First-principles data

At the hybrid DFT (HSE06) level, scheelite-type AsLaO<sub>4</sub> shows a calculated smallest valence-to-conduction band separation at the same k-point of 6.35 eV, a density of 5.79 g/cc and a decomposition energy ΔE<sub>d</sub> (compound minus competing phases) of 9 meV per atom.

At the hybrid DFT (HSE06) level, monoclinic CaLi<sub>4</sub>Mg<sub>2</sub>N<sub>6</sub>Si<sub>2</sub> in C2/m shows a calculated band gap of 4.53 eV.

At the r2SCAN, against HSE06's band edges level, Ca on Pr's site in PrIrH6 in R-3m (remark: 4f levels left out) shows a donor transition level below the conduction band minimum of 2.05 eV, a depth of the deepest CTL from the closest band edge of 1.13 eV and a dopant acceptor level above the VBM of 1.13 eV.

According to hybrid DFT (HSE06), trigonal AlGeO<sub>4</sub>Rb in P31c has a calculated smallest valence-to-conduction band separation at the same k-point of 5.69 eV.